Computed values

Within GGA-PBEsol, cubic Al [Fm-3m] (stretched equally in all directions within (110), thickness unconstrained) is found to have a true stress averaged over the two in-plane directions at ε<sub>biax</sub> = 0.8% of 1.05 GPa, a true stress averaged over the two in-plane directions at ε<sub>biax</sub> = 2% of 2.51 GPa, a true stress averaged over the two in-plane directions at ε<sub>biax</sub> = 4% of 4.71 GPa, a true stress averaged over the two in-plane directions at ε<sub>biax</sub> = 6% of 6.57 GPa, a true stress averaged over the two in-plane directions at ε<sub>biax</sub> = 8% of 8.13 GPa and a true stress averaged over the two in-plane directions at ε<sub>biax</sub> = 10% of 9.35 GPa. rhombohedral Al<sub>2</sub>O<sub>3</sub> [R-3c] (α-Al2O3 structure type, biaxial tension, ε<sub>xx</sub> = ε<sub>yy</sub>, σ<sub>zz</sub> = 0, z ⊥ (0001)) was studied in GGA-PBEsol, where its true stress averaged over the two in-plane directions at ε<sub>biax</sub> = 0.8% equals 4.39 GPa, its true stress averaged over the two in-plane directions at ε<sub>biax</sub> = 2% equals 10.5 GPa, its true stress averaged over the two in-plane directions at ε<sub>biax</sub> = 4% equals 19.7 GPa, its true stress averaged over the two in-plane directions at ε<sub>biax</sub> = 6% equals 27.6 GPa, its true stress averaged over the two in-plane directions at ε<sub>biax</sub> = 8% equals 34.3 GPa and its true stress averaged over the two in-plane directions at ε<sub>biax</sub> = 10% equals 39.9 GPa. trigonal SiO<sub>2</sub> [P3<sub>1</sub>21] (α-quartz phase, (0001) biaxial tension with equal in-plane strains, zero out-of-plane normal stress) was studied in RPBE, where its true stress averaged over the two in-plane directions at ε<sub>biax</sub> = 8% equals 10.5 GPa, its true stress averaged over the two in-plane directions at ε<sub>biax</sub> = 10% equals 13.3 GPa, its true stress averaged over the two in-plane directions at ε<sub>biax</sub> = 12% equals 16.1 GPa, its true stress averaged over the two in-plane directions at ε<sub>biax</sub> = 14% equals 18.9 GPa, its true stress averaged over the two in-plane directions at ε<sub>biax</sub> = 16% equals 21.6 GPa and its true stress averaged over the two in-plane directions at ε<sub>biax</sub> = 18% equals 24.4 GPa.